Computed values

HSE06 on r²SCAN geometries predicts that an O atom (bonded to 2 In and 1 Ga; to 2 In, 1 Ga and 1 Zn without the defect; 2.46 Å from the defect) at an O vacancy holding one H (charge +1; as H on metal; the missing O was bonded to 2 In, 1 Ga and 1 Zn; nearest metals In at 2.1 Å, Zn at 2.2 Å, Ga at 2.2 Å, In at 2.8 Å and Ga at 3.3 Å) in amorphous InGaZnO4 (cooled at 3 K/ps) (remark: such values missed their lab check; a learned potential made the glass; includes a lasting rearrangement of the glass) has a C_Q(¹⁷O) of -3.39 MHz.